Crystal & System & Theory & Remark & Dopant or impurity segregation energy, bulk Mo substitutional site as zero (negative if trapped) [eV] \\
\hline
bcc Mo Σ5 (210)[001] symmetrical tilt grain boundary with Mn impurity & substituting for Mo 1.0 Å from the boundary plane, one solute atom per 0.89 nm² & r2SCAN & this method missed its lab check & -0.20 \\